First-principles data

r²SCAN+rVV10 predicts that monoclinic Hf0.5Zr0.5O2 of space group P21/c doped with La (12.5% of cation sites) and Ge (6.25% of cation sites), compensated by vacancies on 3.12% of O sites (relaxed lattice parameters and positions (zero stress), one Hf13Zr13La4Ge2O62 SQS, no configurational averaging) (remark: not checked against measurements) has a B_VRH of 175 GPa and a Hill-averaged shear modulus of 83 GPa.
r²SCAN+rVV10 predicts that Zn-doped monoclinic HfO2 (P21/c) with Zn on 9.38% of cation sites and charge-compensating vacancies on 4.69% of O sites (relaxed lattice parameters and positions (zero stress), one Hf29Zn3O61 SQS, no configurational averaging) (remark: not checked against measurements) has a B_VRH of 201 GPa and a Hill-averaged shear modulus of 89 GPa.